Simulation summary

Calculations on a (20-21)-oriented Ni9ZrHf2 surface (P-3m1) (spin polarization neglected) with DFT-PBEsol yield a surface energy σ of 2.17 J/m2.
Calculations on a (0 1 0)-oriented InCd2SbTe2 surface (Imm2) with DFT-r2SCAN yield a surface energy σ of 0.24 J/m2.
Calculations on a (21-31)-oriented Fe2P-type Pt2Ge surface with DFT-r2SCAN yield a surface energy σ of 1.27 J/m2.
With DFT-r2SCAN, we obtain for a (0 0 1)-oriented Mo4NbZr3N8 surface (Pm) a surface energy σ of 2.17 J/m2.
Calculations on a (2 1 0)-oriented KGeH3 surface (Pnma) with DFT-r2SCAN yield a surface energy σ of 0.16 J/m2.
Calculations on a (1 1 1) slab of keutschite (Cu2AgAsS4) with r²SCAN+rVV10 (remark: may be polar) yield a surface energy σ of 0.54 J/m2.
With r²SCAN+rVV10, we obtain for a (3 1 0)-oriented PdV4 surface (I4/m) a surface energy σ of 2.92 J/m2.
Calculations on a (1 1 1)-oriented W2Mo2CH2 surface (Pbam) with DFT-r2SCAN yield a surface energy σ of 2.54 J/m2.
Calculations on the (111) surface of Co3Zn3C (Fd-3m) (no spin) with DFT-PBEsol yield a surface energy σ of 1.15 J/m2.
Calculations on a (1 0 0)-oriented V3Al2SiO8 surface (Amm2) with r²SCAN+U yield a surface energy σ of 1.90 J/m2.
Calculations on a (0 1 0)-oriented VKO3 surface (Pbcm) with r²SCAN+rVV10 yield a surface energy σ of 0.44 J/m2.
Calculations on the (111) surface of MnO2 (Pbcn) with r²SCAN+U yield a surface energy σ of 1.48 J/m2.
Calculations on a (10-11)-oriented Sn7Cs7SbSe12 surface (R3) with r²SCAN+rVV10 yield a surface energy σ of 0.19 J/m2.
Calculations on the (111) surface of V2CrFe3Si2 (Pn-3m) with DFT-r2SCAN yield a surface energy σ of 2.66 J/m2.
Calculations on the (101) surface of Na4CdO3 (Imm2) with r²SCAN+rVV10 yield a surface energy σ of 0.60 J/m2.
Calculations on a (0 1 0)-oriented TcTiMn2O6 surface (Pc) with r²SCAN+U yield a surface energy σ of 2.29 J/m2.